Simulation summary

formula & space group & case & functional & result \\
\hline
Cu$_{2}$YMg$_{4}$ & R$\bar{3}$m & neutral Y-on-Mg antisite defect (4-fold site), 28-site supercell & r2SCAN+SOC & density of states N(E) averaged over approximately E$_{F}$ ± 0.4 eV 0.458 states/eV per atom \\
In$_{4}$RhCa & Pmma & substitutional Sn impurity at the In site (next to 2 Ca, 8 In and 2 Rh), 1/16 substitution & DFT (PBEsol) & density of states N(E) averaged over approximately E$_{F}$ ± 0.4 eV 0.253 states/eV per atom \\
Co$_{2}$CuGe$_{2}$ & P2/c & substitutional Al impurity at the Co site (11-fold site), 1/12 substitution & DFT (r2SCAN) & density of states N(E) averaged over approximately E$_{F}$ ± 0.4 eV 0.455 states/eV per atom; near-E$_{F}$ spin polarization -5.14 %; total magnetization of the cell 4.144 Bohr magnetons; maximum local spin moment 0.881 Bohr magnetons \\
Cu$_{2}$CaO$_{3}$ & Pmmn & - & LAK & density of states N(E) averaged over approximately E$_{F}$ ± 0.4 eV 0.279 states/eV per atom \\
Mg2InBi & P4/mmm & - & MS0 & density of states N(E) averaged over approximately E$_{F}$ ± 0.4 eV 0.383 states/eV per atom \\
Ba3BiO & R-3m & Si substituting for Bi, 1 in 7 & DFT (PBEsol) & density of states N(E) averaged over approximately E$_{F}$ ± 0.4 eV 0.468 states/eV per atom \\
Ni$_{2}$YCaAs$_{2}$ & P$\bar{3}$m1 & substitutional Sb impurity at the As site, 25% Sb-doped & vdW-DF3-opt1 & density of states N(E) averaged over approximately E$_{F}$ ± 0.4 eV 0.637 states/eV per atom \\
ordered Ba$_{2.5}$Sr$_{2.5}$Mg & C2/m & - & r2SCAN+D3(BJ) & density of states N(E) averaged over approximately E$_{F}$ ± 0.4 eV 1.317 states/eV per atom \\
Sn2GeSi9 & P3m1 & neutral Si vacancy (site 3 of 9), 48-atom cell & HISS & density of states N(E) averaged over approximately E$_{F}$ ± 0.4 eV 0.139 states/eV per atom \\
Ti$_{2}$HfSi$_{2}$ & P4/mbm & neutral Hf-on-Ti antisite defect, 30-site supercell & r2SCAN+SOC & density of states N(E) averaged over approximately E$_{F}$ ± 0.4 eV 0.657 states/eV per atom \\
Co5NiAg2 & Cm & - & DFT (PBEsol) & density of states N(E) averaged over approximately E$_{F}$ ± 0.4 eV 1.056 states/eV per atom; near-E$_{F}$ spin polarization -67.23 %; maximum local spin moment 1.700 Bohr magnetons \\
SnIn$_{2}$La & P4/mmm & substitutional Ba impurity at the La site, 1/8 substitution & r2SCAN+SOC & density of states N(E) averaged over approximately E$_{F}$ ± 0.4 eV 0.483 states/eV per atom \\
Sr2Mg5Ag5 & Pmmm & - & DFT (r2SCAN) & density of states N(E) averaged over approximately E$_{F}$ ± 0.4 eV 0.483 states/eV per atom \\
β-Cr$_{2}$N & P$\bar{3}$1m & substitutional Fe impurity at the Cr site, 5.56% Fe-doped & DFT-LDA & density of states N(E) averaged over approximately E$_{F}$ ± 0.4 eV 1.100 states/eV per atom; near-E$_{F}$ spin polarization -0.26 %; total magnetization of the cell 0.233 Bohr magnetons; maximum local spin moment 0.216 Bohr magnetons \\
BiGaPt$_{5}$ & P4/mmm & substitutional Pb impurity at the Bi site, 1/4 substitution & DFT (r2SCAN) & density of states N(E) averaged over approximately E$_{F}$ ± 0.4 eV 0.387 states/eV per atom \\
WTa$_{2}$Zr$_{3}$C$_{6}$ & P1 & - & rev-vdW-DF2 & density of states N(E) averaged over approximately E$_{F}$ ± 0.4 eV 0.304 states/eV per atom \\
TiRu2Ni & P4/mmm & - & vdW-DF2 & density of states N(E) averaged over approximately E$_{F}$ ± 0.4 eV 0.959 states/eV per atom \\
Ni$_{3}$IrGe$_{2}$ & Pmc2$_{1}$ & substitutional Al impurity at the Ge site (next to 4 Ir and 5 Ni), 1/8 substitution & hybrid DFT (HSE06) & density of states N(E) averaged over approximately E$_{F}$ ± 0.4 eV 0.253 states/eV per atom \\
Cu$_{4}$Sc$_{3}$Y & P4/mmm & substitutional Hf impurity at the Sc site (site 1 of 3), 1/12 substitution & r2SCAN+SOC & density of states N(E) averaged over approximately E$_{F}$ ± 0.4 eV 0.700 states/eV per atom \\
Ir$_{3}$V & Pm$\bar{3}$m & substitutional Ag impurity at the vanadium site, 1/8 substitution & DFT (r2SCAN) & density of states N(E) averaged over approximately E$_{F}$ ± 0.4 eV 0.645 states/eV per atom \\
Al$_{6}$WTi & C2/m & substitutional Zr impurity at the Ti site, 1/6 substitution & DFT (PBEsol) & density of states N(E) averaged over approximately E$_{F}$ ± 0.4 eV 0.310 states/eV per atom \\
Ru$_{2}$YBP & Cmcm & - & r2SCAN+SOC & density of states N(E) averaged over approximately E$_{F}$ ± 0.4 eV 0.500 states/eV per atom \\
Eu2O2S & P-3m1 & neutral Cu interstitial, 30-atom cell & DFT (r2SCAN) & density of states N(E) averaged over approximately E$_{F}$ ± 0.4 eV 0.679 states/eV per atom; near-E$_{F}$ spin polarization 97.74 %; total magnetization of the cell 73 Bohr magnetons; maximum local spin moment 6.143 Bohr magnetons \\
Y6GaBi2 & P-62m & neutral Y vacancy (12-fold site), 27-atom cell & DFT (PBEsol) & density of states N(E) averaged over approximately E$_{F}$ ± 0.4 eV 1.236 states/eV per atom \\